Calculated properties

[r2SCAN+rVV10 with HSE06 band edges] F-43m AlP(110) on Fm-3m LiF(100): VBM of AlP relative to LiF = 5.90 eV, CBM of AlP relative to LiF = -3.68 eV
[r2SCAN+rVV10] CsCl-type NdHg(111) on top of trigonal GaPO4(0001) (remark: this method failed a lab check: work of separation): ideal work of separation (W_sep) = 2.93 J/m^2
[HSE06 with spin-orbit coupling where it matters, over all directions] Mg2CdSe3 in Cc: electron effective mass m* = 0.20 m0
[r2SCAN] IrMo on amorphous HfO2 (remark: a learned potential made the glass): work function of the separated electrode = 4.25 eV, unrelaxed work of separation = 2.70 J/m^2